KAlGeO4 (I-4, #82)
functional: DFT (PBEsol)
remark: without LO-TO splitting
highest-frequency Γ mode without LO–TO splitting: 899 1/cm

Mg3ZnO4 (P4/mmm, #123)
functional: DFT (PBEsol)
remark: without LO-TO splitting
highest-frequency Γ mode without LO–TO splitting: 601 1/cm

Fr6Te2SeS (P3)
functional: r2SCAN meta-GGA
remark: without LO-TO splitting
highest-frequency Γ mode without LO–TO splitting: 366 1/cm

KAlSi (P-6m2)
functional: r2SCAN meta-GGA
remark: without LO-TO splitting
highest-frequency Γ mode without LO–TO splitting: 450 1/cm

Zn6S3SeTe2 (P3m1, #156)
functional: Stillinger-Weber (force field)
remark: without LO-TO splitting
highest-frequency Γ mode without LO–TO splitting: 442 1/cm

RhAuCu4 (F-43m, #216)
functional: HISS
remark: without LO-TO splitting
highest-frequency Γ mode without LO–TO splitting: 360 1/cm

LaBiO2Se (I4mm, #107), lattice parameters set to LaBiO2Te values
functional: DFT (PBEsol)
remark: without LO-TO splitting
highest-frequency Γ mode without LO–TO splitting: 396 1/cm

W2IrRh (P4/mmm, #123)
functional: BEEF-vdW
remark: without LO-TO splitting
highest-frequency Γ mode without LO–TO splitting: 185 1/cm